Simulation summary

1. 4H-carborundum, complex of substitutional B on the Si site and H in an interstitial position (B_Si–H_i), 4H polytype, charge 0, C3v symmetry, local vibrational mode: the 2nd highest of 3, in a phonon gap: HSE06 at r2SCAN's lattice (remark: its lab check passed, but had no case like this) harmonic wavenumber for a supercell of 96 lattice sites with single-k-point sampling 676 cm^-1
2. the reaction BH3* + F* → BH2* + HF* on Ir(211): optB88-vdW//rev-vdW-DF2 (remark: not checked against measurements) ΔEr (each adsorbed species calculated separately) 0.11 eV
3. Σ17 (334)[1-10] symmetric tilt boundary of a rock-salt TiN bicrystal: DFT (r2SCAN) (remark: not checked against measurements) W_sep 3.88 J m-2
4. CaF2 in Fm-3m, fluorite-type structure, in shear on (001) along [100], other stresses relaxed: DFT (r2SCAN) interatomic distance of the most elongated Ca-F neighbor pair at 17.5% applied shear strain 2.475 Å, interatomic distance of the most elongated Ca-F neighbor pair at 21% applied shear strain 2.506 Å
5. copper in Fm-3m, Se atom adsorption on the (111) surface, Se at the A-type step, bound to 2 step-edge Cu, unreconstructed vicinal (557) surface, terrace width 12.4 Å, one Se per 7.6 Å of step length: DFT (PBEsol) vertical distance above the unrelaxed step edge 1.46 Å, lateral position relative to the bulk-terminated step edge (lower-terrace side positive) 0.84 Å, closest Se-Cu contact 2.23 Å
6. Zr(OiPr)4 adsorbed on α-cristobalite SiO2(101) with 4.9 single silanols per nm², intact molecule, surface coverage 0.61 nm^-2: r2SCAN+rVV10 (remark: this method missed its lab check; counts from the monomer, though the vapour can be largely dimers; at best metastable, as a reacted form is lower in r2SCAN+rVV10) adsorption energy E_ads (negative = exothermic) -1.68 eV
7. adsorbate-free Rh(111), N atom (in C2H6N; bonded to 2 C, and to 2 Rh of the surface) of reacted Sn(NMe2)4 (split into C6H18N3Sn (on Rh) and C2H6N (on Rh)), 1.01 nm⁻² coverage: RPBE ΔSCF on r2SCAN+rVV10 geometries (remark: not checked against measurements; other products may be lower) N 1s binding energy shift with respect to N bound to 2 C and one Sn in gas-phase TDMASn after adding the work function of the adsorbate-free surface 0.13 eV
8. C2H2* → 2 CH* on the Si-terminated IrSi(011) surface (b < a < c): r2SCAN+rVV10//rev-vdW-DF2 (remark: not checked against measurements) ΔEr (each adsorbed species calculated separately) 1.54 eV
9. platinum in Fm-3m, silicon on the platinum sublattice at the γus configuration for (111) slip by 1/6[11-2]: DFT (r2SCAN) (remark: not checked against measurements) ΔE_seg (site adjacent to the fault plane, nearest position, negative = segregation favored) -0.110 eV, Δγ per 1% of sites (dilute random solution estimate) -9.4 mJ/m²
10. free-standing brookite TiO2(001) slab with 6 cation layers, Miller indices referred to a 9.2 × 5.4 × 5.1 Å cell, 5 HF adsorbed per 50 Å² surface cell on each side: r2SCAN+rVV10 (remark: not checked against measurements; some molecules are loosely bound and turn easily; sensitive to the arrangement of H; the k-mesh can miss a band edge) VBM depth below the mean vacuum level of the two faces 7.71 eV, average electron affinity (EA) of the top and bottom surfaces 4.96 eV, calculated energy gap (counting any surface states) 2.76 eV
11. hydroxylated monoclinic ZrO2(-111), with 4.5 bridging OH per nm², surface Zr atom (bonded to 6 O, and to N of the adsorbate; 1.2 Å below the adsorbate-free surface's top heavy atom) beside the adsorbed product of the step (O)2Zr(NMe2)2* + H2O → (O)2Zr(NMe2)(OH)* + HNMe2 (earlier: Zr(NMe2)4 binds at O-H and loses NMe2 as HNMe2, then the grafted group loses NMe2 as HNMe2 to another O-H), coverage 0.75 per nm²: r2SCAN ΔSCF on r2SCAN+rVV10 geometries (remark: its lab check passed, but had no case like this; the product may have lower forms; less sure for a transition metal in a compound) zirconium 3d5/2 core-electron binding energy shift (ΔCEBE) from the same level in the substrate 0.00 eV, Zr 3d5/2 CLS in the initial-state approximation, relative to the substrate peak 0.04 eV, final-state contribution to the Zr 3d5/2 core-level shift relative to the substrate peak -0.04 eV
12. aqueous cleavage of the Hf-O bond of Hf(OH)3-OZr(OH)3 (a cluster model of doped or mixed HfO2) by H2O2 (keeping its O-O bond), 3 additional explicit water molecules, 1 M etchant, pathway in which the metal first binds the incoming group: PBE0-D3(BJ)/SMD//B3LYP-D4 (remark: this method missed its lab check; the metal has fewer neighbors than in many solids, so may react far more easily than its film; the metal may hold too few waters; ωB97M-V's barriers on metals are below measured ones; forms with a further bridge, which can be much lower, were left out) Gibbs free energy barrier at 25 °C (largest rise from the reactants or any preceding minimum) 50.5 kJ mol⁻¹, per-bond log10 TST rate (rate in s⁻¹) for 1 M etchant at T = 25 °C 4.0